DFT results

HSE06 on r²SCAN geometries predicts that an In atom (bonded to 5 O at 2.08 to 2.31 Å) in amorphous InGaZnO4 of low density (4.75 g/cm³) (defect-free, quenched sample 1) (remark: such values missed their lab check, which had only other elements; a learned potential made the glass) has a quadrupole coupling C_Q of ¹¹⁵In of -193 MHz.